## N interstitial near the SiO2/Si3N4 interface, a-SiO2, 1.1 Å from interface 2, bonding 1 N + 1 Si (charge +1) / 3 Si (charge -3)
HSE06 results
remark: one site in one model; a metastable level; includes a wider rearrangement of the stack; the defect moves or rebonds away from this site; not converged with the cell's size; this method missed its lab check
transition level above valence band of amorphous Si3N4 (-1/-2): 3.35 eV
transition level below conduction band of amorphous Si3N4 (-1/-2): 1.09 eV
transition level above valence band of amorphous SiO2 (-1/-2): 5.68 eV
transition level below conduction band of amorphous SiO2 (-1/-2): 1.79 eV

## interstitial H near the a-Al2O3/a-Si3N4 interface, 1.1 Å deep in the amorphous Si3N4 measured from interface #2, number of bonds: 1 to O for charge +1 e, 1 to Al and 1 to Si for charge -1 e
TASK results
remark: one site in one model; a metastable level in HSE06; the same calculation in HSE06 missed its lab check
transition level above valence band of amorphous Si3N4 (0/-1): 0.62 eV